DFT results

triclinic MnHCl3 (P-1) was studied in r²SCAN+U+rVV10, where its average Bader volume of Mn equals 11.4 Å^3, its average Bader volume of H equals 3.4 Å^3 and its average Bader volume of Cl equals 29.5 Å^3.